Simulation summary

Formula	System	Theory	Remark	E$_{b}$/n relative to isolated adatoms (positive = attractive) [eV]	Detachment energy of one atom to an isolated adatom [eV]
5-atom Al cluster on the β-Si$_{3}$N$_{4}$(10$\bar{1}$0) surface terminated by 4.5 NH$_{2}$ and 4.5 NH per nm²	minimum-energy configuration found, non-reacted with the surface	r2SCAN+rVV10	this method missed its lab check; may include a change of the surface itself	1.14	1.17